Calculated properties

r²SCAN gives the (110) surface of TaCu (P4/nmm) (7.9 Å film) a mean nearest-neighbour distance of 2.571 Å, a geometric slab thickness excluding atomic radii of 5.849 Å and a separation of the closest pair of atoms of 2.437 Å.
HSE06+D3 predicts that an atomically thin sheet of Br2NbS2 (C2/m) (3-layer) has a mean nearest-neighbour distance of 2.374 Å, an out-of-plane distance between the outermost atoms of 17.42 Å and an avg. interlayer spacing of 6.699 Å.
r²SCAN predicts that the (001) surface plane of Ag8In2Mg (C2/m) (slab thickness = 12.6 Å) has a mean nearest-neighbour distance of 2.859 Å, a geometric slab thickness excluding atomic radii of 11.71 Å and a separation of the closest pair of atoms of 2.752 Å.
r²SCAN gives the (100) surface of MgIn2Ga2 (P4/mbm) (3.6 Å film) a mean nearest-neighbour distance of 2.706 Å, a geometric slab thickness excluding atomic radii of 1.824 Å and a separation of the closest pair of atoms of 2.617 Å.
PBEsol predicts that the (001) surface plane of rock-salt plutonium monoantimonide (slab thickness = 15.3 Å) has a mean nearest-neighbour distance of 3.052 Å, a geometric slab thickness excluding atomic radii of 12.51 Å and a separation of the closest pair of atoms of 3.019 Å.
PBEsol predicts that a thin (110)-oriented layer of AuGaZr (about 13 Å thick, with indium in place of the outermost gallium) has a mean nearest-neighbour distance of 2.672 Å, an out-of-plane distance between the outermost atoms of 11.33 Å and a distance from a substituted site to the nearest host atom in the film of 2.746 Å.
r²SCAN gives the (001) surface of PtBiSb (P213) (6.6 Å film) a mean nearest-neighbour distance of 2.640 Å, a geometric slab thickness excluding atomic radii of 4.741 Å and a separation of the closest pair of atoms of 2.586 Å.
r²SCAN gives the (110) surface plane of IrMg2Nb (F-43m) (slab thickness = 13.5 Å) a mean nearest-neighbour distance of 2.681 Å, a geometric slab thickness excluding atomic radii of 13.77 Å and a separation of the closest pair of atoms of 2.549 Å.
HSE06 predicts that the (010) surface plane of lithium aluminum selenide (Pna21) (slab thickness = 4.1 Å) has a mean nearest-neighbour distance of 2.537 Å, a geometric slab thickness excluding atomic radii of 2.158 Å and a separation of the closest pair of atoms of 2.461 Å.
r²SCAN predicts that the (110) surface plane of CuMg4O5 (I4/mmm) (slab thickness = 8.4 Å) has a mean nearest-neighbour distance of 2.064 Å, a geometric slab thickness excluding atomic radii of 6.493 Å and a separation of the closest pair of atoms of 2.001 Å.
r²SCAN gives the (001) surface plane of orthorhombic platinum silicide (slab thickness = 5.9 Å) a mean nearest-neighbour distance of 2.399 Å, a geometric slab thickness excluding atomic radii of 4.878 Å and a separation of the closest pair of atoms of 2.376 Å.
r²SCAN predicts that the (110) surface plane of GaIrRhZn (F-43m) (slab thickness = 6.3 Å) has a mean nearest-neighbour distance of 2.555 Å, a geometric slab thickness excluding atomic radii of 4.525 Å and a separation of the closest pair of atoms of 2.509 Å.